We ran LDA on Mo2 S4 Se2 Ti1 [P3̄m1] and found that its electronic density of states near the Fermi level (within about 0.2 eV) is 0.463 states/eV per atom.